Simulation summary

* SiO₂(101) surface (α-cristobalite) bearing 4.9 OH/nm² as single silanols, reaction O-SbCl2* + H → O-SbCl* + HCl (ligand's removal by a hydrogen atom; following O-H* + SbCl3 → O-SbCl2* + HCl; the grafted Sb is bonded to one O of the surface), surface supercell of 1.63 nm²: rev-vdW-DF2//r2SCAN+rVV10 (remark: not checked against measurements) barrier height referenced to the adsorbed state -0.03 eV, apparent activation energy (TS relative to the separated reactants) -0.13 eV, reverse activation energy from the adsorbed products 1.00 eV, overall reaction barrier, maximum energy rise from any state to a subsequent state, including product desorption 0.38 eV
* OH-terminated Si(111) (one OH per top-layer Si), etch step (*Si)3Si(OH) + HCl(g) → (*Si)3SiCl + H2O(g) (HCl replacing OH), in-plane cell area of 1.15 nm²: HSE06-D3(BJ)//r2SCAN+rVV10 (remark: r2SCAN+rVV10 missed its lab check on barriers; a higher saddle may lie on the way; the saddle covers only a later part of the step) E_act (adsorbed reactants → TS) 0.62 eV
* (0001)-oriented beta-Si₃N₄ with surface concentrations of 6.0 NH₂/nm2 and 6.0 NH/nm2, reaction N-H* + SiH3(NsBu2) → N-SiH3* + HNsBu2 (first ligand exchange; NsBu2 = di-sec-butylamido), simulation cell of area 1.50 nm²: HSE06-D3(BJ)//r2SCAN+rVV10 (remark: r2SCAN+rVV10 missed its lab check on barriers) E_act (adsorbed reactants → TS) 1.37 eV, ΔE‡ relative to separated reactants 0.68 eV, reverse activation energy relative to the adsorbed products 1.44 eV, effective barrier with desorption included (largest climb from any state to a later one along the reaction path) 1.37 eV
* (0001) surface of α-Al₂O₃, hydroxylated with 15.3 bridging OH per nm², reaction O-H* + NbF5 → O-NbF4* + HF (first ligand exchange), simulation cell of area 1.37 nm²: rev-vdW-DF2//r2SCAN+rVV10 (remark: r2SCAN+rVV10 missed its lab check on barriers; other bonds change too) E_act (adsorbed reactants → TS) 0.79 eV
* H-covered Ge(110), reaction GaCl3(g) + H* → GaCl2* + HCl(g) (exchange with a surface group; the two bonds swap partners) at a surface Ge atom, 1.36 nm² cell: r2SCAN+rVV10 (remark: not checked against measurements) barrier height referenced to the adsorbed state 1.37 eV, apparent activation energy (TS relative to the separated reactants) 0.66 eV, reverse activation energy from the adsorbed products 0.87 eV, overall reaction barrier, maximum energy rise from any state to a subsequent state, including product desorption 1.37 eV
* hydroxylated (1̄11) surface of monoclinic HfO₂, bearing 2.3 terminal and 2.3 bridging OH groups per square nanometre, reaction O-H* + Sb(OEt)3 → O-Sb(OEt)2* + EtOH (first ligand exchange), surface supercell of 1.31 nm²: rev-vdW-DF2//r2SCAN+rVV10 (remark: r2SCAN+rVV10 missed its lab check on barriers; crowded by its periodic images; other bonds change too; the saddle may be that of another motion) barrier height referenced to the adsorbed state 0.53 eV, apparent activation energy (TS relative to the separated reactants) -1.55 eV, reverse activation energy from the adsorbed products 0.33 eV
* AlN(101̄0) with OH on every surface Al and H on every surface N, one per atom, reaction O-H* + Ti(NMe2)4 → O-Ti(NMe2)3* + HNMe2 (first ligand exchange), surface supercell of 0.93 nm²: RPBE//r2SCAN+rVV10 (remark: r2SCAN+rVV10 missed its lab check on barriers; a lower path may exist) barrier height referenced to the adsorbed state 0.22 eV, apparent activation energy (TS relative to the separated reactants) 1.41 eV, overall reaction barrier, maximum energy rise from any state to a subsequent state, including product desorption 1.41 eV